DFT results

1. Co2PdSe4 (P-1, triclinic), P-1 ordering: HSEsol density of states within about 0.4 eV of the Fermi level 0.334 states/eV per atom
2. Ta2TiWCo8 (P-4m2, tetragonal): LAK density of states within about 0.4 eV of the Fermi level 0.965 states/eV per atom, spin polarisation near the Fermi level -14.06 %, largest spin moment on one atom 1.818 μB
3. Fe3Au8 (C2/m, monoclinic), spin polarisation off: HSE06 hybrid DFT density of states within about 0.4 eV of the Fermi level 0.394 states/eV per atom
4. Fe5Co2Ni5 (C2/m, monoclinic), sheared by +1.12% between the [010] and [001] axes: HSEsol density of states within about 0.4 eV of the Fermi level 0.308 states/eV per atom, spin polarisation near the Fermi level -33.97 %, largest spin moment on one atom 3.311 μB